DFT results

Within Stillinger-Weber (force field), monoclinic HgZn$_3$S$_3$Te (Cm) (-1.5% uniaxial strain along [001]) is found to have a ΔE vs. the undeformed cell of 1.324 meV per atom and a stress along the uniaxial loading direction (positive for tension) of -1.208 GPa.
B1 columbium carbide (-0.8% biaxial strain in the (001) plane) was studied in SevenNet-0 (machine-learned potential), where its ΔE vs. the undeformed cell equals 3.036 meV per atom and its mean in-plane normal stress in the tension-positive convention equals -5.456 GPa.
Within DFT-r2SCAN, monoclinic hafnium(IV) selenide (P2$_1$/c) (+2% biaxial strain in the (100) plane, other dimensions held) is found to have a ΔE vs. the undeformed cell of 10.21 meV per atom and a mean in-plane normal stress in the tension-positive convention of 3.383 GPa.
cubic lanthanum aluminium oxide (-0.75% biaxial strain in the (001) plane) was studied in PET-OMAD-S (machine-learned potential), where its ΔE vs. the undeformed cell equals 1.382 meV per atom and its mean in-plane normal stress in the tension-positive convention equals -2.725 GPa.
Within PET-MAD-S 1.6 (machine-learned potential), cubic LiPb$_2$O$_6$I (Fm$\bar{3}$m) (+3% biaxial strain in the (111) plane) is found to have a ΔE vs. the undeformed cell of 10.47 meV per atom and a mean in-plane normal stress in the tension-positive convention of 3.906 GPa.
Ag2TaNbO6 (R3) (+0.8% biaxial strain in the (11-20) plane) was studied in DFT-PBEsol, where its ΔE vs. the undeformed cell equals 0.993 meV per atom and its mean in-plane normal stress in the tension-positive convention equals 1.650 GPa.
A freestanding sheet of indium(II) sulfide (-1.6% uniaxial strain in its plane, at right angles to a shortest lattice vector) was studied in PET-OMAD-S+D3(BJ) (machine-learned potential), where its ΔE vs. the undeformed cell equals 1.389 meV per atom and its uniaxial stress (tension positive) equals -0.874 N/m.
Within SevenNet-0+D3(BJ) (machine-learned potential), hexagonal In$_2$GaAlO$_6$ (P$\bar{6}$m2) (+1.5% uniaxial strain along [0001]) is found to have a ΔE vs. the undeformed cell of 1.523 meV per atom and a stress along the uniaxial loading direction (positive for tension) of 2.865 GPa.
Within DFT-PBE, monoclinic TaNbO$_5$ (Pm) (+1.5% uniaxial strain along [001]) is found to have a ΔE vs. the undeformed cell of 0.443 meV per atom and a stress along the uniaxial loading direction (positive for tension) of 1.047 GPa.
Within Stillinger-Weber (force field), ZnHgSSe (R3m) (+1% biaxial strain in the (0001) plane) is found to have a ΔE vs. the undeformed cell of 1.843 meV per atom and a mean in-plane normal stress in the tension-positive convention of 1.229 GPa.
21R-carborundum (+1% uniaxial strain along [0001], other dimensions held) was studied in MACE-MPA-0 (machine-learned potential), where its ΔE vs. the undeformed cell equals 1.726 meV per atom and its stress along the uniaxial loading direction (positive for tension) equals 5.196 GPa.
Within PET-OMat-S (machine-learned potential), delta′-niobium(III) nitride (+0.5% biaxial strain in the (0001) plane) is found to have a ΔE vs. the undeformed cell of 1.111 meV per atom and a mean in-plane normal stress in the tension-positive convention of 3.228 GPa.
trigonal cadmium germanium nitride (P3m1) (+3% biaxial strain in the (10-10) plane) was studied in PBEsol+D3(BJ) (remark: doubtful: it includes the strain energy of another functional's geometry), where its ΔE vs. the undeformed cell equals 26.25 meV per atom.
Within DFT-PBEsol, monoclinic Cd$_6$Se$_5$Te (Cm) (+1.5% biaxial strain in the (010) plane) is found to have a ΔE vs. the undeformed cell of 2.532 meV per atom and a mean in-plane normal stress in the tension-positive convention of 1.049 GPa.
Within DFT-PBEsol, MgGeN2 (R3m) (+0.75% biaxial strain in the (0001) plane) is found to have a ΔE vs. the undeformed cell of 1.276 meV per atom and a mean in-plane normal stress in the tension-positive convention of 2.406 GPa.
monoclinic ordered Zr$_{0.5}$Ti$_{0.5}$O$_2$ (Pc) (+0.75% uniaxial strain along [100]) was studied in PET-MAD-S 1.6+D3(BJ) (machine-learned potential), where its ΔE vs. the undeformed cell equals 0.487 meV per atom and its stress along the uniaxial loading direction (positive for tension) equals 1.916 GPa.
Within PET-MAD-S 1.6 (machine-learned potential), trigonal Zr$_2$Nb$_6$C$_3$N$_5$ (P3m1) (-1.5% biaxial strain in the (0001) plane) is found to have a ΔE vs. the undeformed cell of 6.630 meV per atom and a mean in-plane normal stress in the tension-positive convention of -5.970 GPa.
tetragonal Zr$_2$SnSiO$_8$ (I$\bar{4}$m2) (+2% biaxial strain in the (001) plane, other dimensions held) was studied in rigid-ion Morse (force field), where its ΔE vs. the undeformed cell equals 15.33 meV per atom and its mean in-plane normal stress in the tension-positive convention equals 9.575 GPa.
Within DFT-PBEsol, monoclinic TaVO$_5$ (P2/m) (+3% biaxial strain in the (001) plane) is found to have a ΔE vs. the undeformed cell of 4.100 meV per atom and a mean in-plane normal stress in the tension-positive convention of 1.554 GPa.
rock-salt lithium chloride (+2.4% biaxial strain in the (110) plane) was studied in DFT-PBE, where its ΔE vs. the undeformed cell equals 4.076 meV per atom and its mean in-plane normal stress in the tension-positive convention equals 1.543 GPa.
Within DFT-PBEsol, tetragonal NaCuSe (P4/nmm) (-2.4% uniaxial strain along [110]) is found to have a ΔE vs. the undeformed cell of 1.857 meV per atom.
ZnCd5Te6 (P31m) (-2% biaxial strain in the (0001) plane) was studied in WC, where its ΔE vs. the undeformed cell equals 5.997 meV per atom and its mean in-plane normal stress in the tension-positive convention equals -1.524 GPa.
Within SevenNet-0+D3(BJ) (machine-learned potential), monoclinic sodium biselenate (P2$_1$/c) (+1.2% uniaxial strain along [001]) is found to have a ΔE vs. the undeformed cell of 0.175 meV per atom and a stress along the uniaxial loading direction (positive for tension) of 0.368 GPa.
orthorhombic WTiSi$_2$ (Pmm2) (+1% biaxial strain in the (001) plane) was studied in PET-MAD-S 1.6 (machine-learned potential), where its ΔE vs. the undeformed cell equals 2.048 meV per atom and its mean in-plane normal stress in the tension-positive convention equals 2.267 GPa.